When Hf2VSe6 [P-3m1] is calculated with vdW-DF (remark: doubtful), the density of states within about 0.2 eV of the Fermi energy is 0.535 states/eV per atom.

When Pt3NiAl4 [R3] is calculated with DFT-PBE, the a-axis lattice constant is 6.869 Å, the c is 8.403 Å, the crystallographic density D_x is 10.91 g/cc, the mean distance to the closest neighbouring atom is 2.533 Å, the minimum first-shell coordination distance d_min of Pt is 2.534 Å and the maximum first-shell bond length around platinum is 3.045 Å.

We ran MACE-MPA-0+D3(BJ) (machine-learned potential) on ordered Mg0.75Zn0.25O [P4/mmm] (external pressure of 2.5 GPa) (remark: without LO-TO splitting) and found that its highest optical phonon frequency at Γ is 577 1/cm.

When ordered Cd0.25Zn0.75S [P4mm] is calculated with rev-vdW-DF2, the mean atomic volume is 21.1 Å³/atom.